HfGe2 (Cmcm), +1.5% biaxial strain in the (001) plane, other dimensions held
functional: DFT (PBEsol)
DOS within ~0.2 eV of EF: 0.271 states/eV per atom
E_strain: 6.316 meV atom⁻¹
mean in-plane stress σ∥ (positive = tensile): 3.738 GPa

MgInAlO4 (R3m), +3% uniaxial strain along [0001]
functional: PET-MAD-S 1.6+D3(BJ) (machine-learned potential)
E_strain: 6.778 meV atom⁻¹
axial stress under uniaxial loading (tensile positive): 6.507 GPa